Simulation summary

Within optB88-vdW//r2SCAN+rVV10, the reaction [C2H3O2]* + HfCpCl3 → Cl* + [C2H3O2]Hf(C5H5)Cl2* (HfCpCl3 = trichloro(cyclopentadienyl)hafnium) at a full inhibitor layer of acetic acid (bound by AcOH → C2H3O2* + ½ H2; 7.6 per nm²) on clean ruthenium (0001) surface (1.57 nm² surface unit cell) (remark: not checked against measurements; a higher saddle may lie on the way) is found to have a transition-state energy (relative to the separated reactants) of 1.88 eV and an activation barrier (from the adsorbed state) of 2.44 eV.
The reaction Al-N + NH3 → Al-NH2 + H-N of one molecule with one Al-N bond in amorphous AlN (at one 2.06 Å bond picked for a low transition state, with the attacked Al bonded to 5 N, and the leaving N to 4 Al at angles of 99°, 116° and 137° to the bond) was studied in PBE0-D3(BJ) on r2SCAN+rVV10 geometries (remark: barely checked against measurements; a learned potential made the glass; other bonds change too; probably about 0.2 eV too low, to judge by coupled cluster on molecules; the search is unsure in glasses with a metal), where its transition-state energy (relative to the free gas and the empty glass) equals 0.35 eV.
The reaction Si-O + HBr → Si-Br + H-O of one molecule with one Si-O bond in amorphous phase of SiO₂ (single typical site: bond length 1.61 Å, Si under attack with 4 O neighbors, departing O with 2 Si neighbors and a bond angle of 158°) was studied in rev-vdW-DF2 on r2SCAN+rVV10 geometries (remark: barely checked against measurements; a learned potential made the glass; probably about 0.2 eV too low, to judge by coupled cluster on molecules), where its transition-state energy (relative to the free gas and the empty glass) equals 1.57 eV and its activation barrier (from the molecule's lowest state beside the bond) equals 1.81 eV.
Within HSE06-D3(BJ)//r2SCAN+rVV10, the reaction O-H* + Ru(tmm)(CO)3 → O-Ru(CO)3(tmm·H)* (Ru(tmm)(CO)3 = tricarbonyl(trimethylenemethane)ruthenium) at a full inhibitor layer of (dimethylamino)trimethylsilane (bound by SiMe3(NMe2) + H* → SiC3H9* + C2H7N; 2.7 per nm²), less one molecule per cell, on amorphous Al2O3 with 7.2 OH per nm² (1.11 nm² cell) (remark: not checked against measurements; one patch of a glass that a learned potential made; the slab has a lower form) is found to have a transition-state energy (relative to the separated reactants) of 0.54 eV, an activation barrier (from the adsorbed state) of 1.36 eV, a shift of the transition-state energy by the inhibitor (inhibited less uninhibited surface, each at its best site) of -0.11 eV and a reaction energy (from the separated reactants to the adsorbed products) of -0.47 eV.
Within rev-vdW-DF2//r2SCAN+rVV10, the reaction [C5H9O2]* + Mo(CO)6 → [C5H9O2]Mo(CO)5* + CO at a full inhibitor layer of pivalic acid (bound by tBuCOOH + NH2* → C5H9O2* + NH3; 3.4 per nm²) on amorphous Si3N4 with 4.3 NH2 and 4.3 NH per nm² (1.16 nm² cell) (remark: not checked against measurements; from a constrained structure, not a true saddle; its edge-sharing tetrahedra may be unusually reactive; one patch of a glass that a learned potential made; the slab has a lower form) is found to have a transition-state energy (relative to the separated reactants) of 1.59 eV and an activation barrier (from the adsorbed state) of 1.90 eV.
The reaction WF6 → WF6* (between the inhibitors) at a full inhibitor layer of butanethiol (bound by BuSH → C4H9S* + ½ H2; 5.6 per nm²), less one molecule per cell, on clean (100)-oriented TiN surface (1.78 nm² surface unit cell) was studied in optB88-vdW//r2SCAN+rVV10 (remark: not checked against measurements; the inhibitors move aside, over an unknown barrier; the reference layer relaxed to a lower form; the top may be a constrained point on the way into the layer), where its transition-state energy (relative to the separated reactants) equals -0.50 eV and its activation barrier (from the adsorbed state) equals 0.18 eV.
Within PBE0-D3(BJ) on r2SCAN+rVV10 geometries, the reaction Si-H + HCl → Si-Cl + H2 of one molecule with one Si-H bond in a-SiC:H (42 at.% H, Si₄₀C₄₄H₆₀) (for one representative 1.48 Å bond, attacked Si with Si–H 1.48 Å and Si–C 1.85, 1.87 and 1.89 Å, leaving H bonded to 1 Si) (remark: barely checked against measurements; the glass is a bond-switching model; probably about 0.2 eV too low, to judge by coupled cluster on molecules) is found to have a transition-state energy (relative to the free gas and the empty glass) of 1.66 eV and an activation barrier (from the molecule's lowest state beside the bond) of 1.67 eV.
Within r2SCAN+rVV10, the reaction Si-O + H2O → Si-OH + H-O of one molecule with one Si-O bond in B- and P-doped silica glass with B:P:Si = 3:2:14 (simulated as Si₂₈B₆P₄O₇₅) (single typical site: bond length 1.62 Å, Si under attack with 4 O neighbors, departing O with 2 Si neighbors and a bond angle of 143°) (remark: barely checked against measurements; the glass is a bond-switching model; probably about 0.2 eV too low, to judge by coupled cluster on molecules) is found to have a transition-state energy (relative to the free gas and the empty glass) of 1.30 eV and an activation barrier (from the molecule's lowest state beside the bond) of 1.64 eV.